First-principles data

PBEsol ΔSCF on r2SCAN+rVV10 geometries predicts that a surface Y atom (bonded to 6 O, and to S of the adsorbate; 1.5 Å below the adsorbate-free surface's top heavy atom) beside reacted EtSH (split into C2H5S (on Y) and H (on O)) on bixbyite-phase Y₂O₃(111) after hydroxylation, with 3.1 OH/nm² in bridging positions (adsorbed at a surface density of 0.52 × 10¹⁴ per cm²) (remark: its lab check passed, but had no case like this; other products may be lower; less sure for a transition metal in a compound) has an Y 3d5/2 BE shift from the substrate signal of 0.56 eV.